Calculated properties

Task: estimate the r2SCAN result for the (012) surface of lanthanum orthoantimonate (LaSbO$_4$) in P2$_1$/c.
Answer: surface energy 1.1 J/m²

Task: estimate the r2SCAN result for the (0001) surface of indium mononitride (InN) in R3m.
Answer: surface energy 2.1 J/m²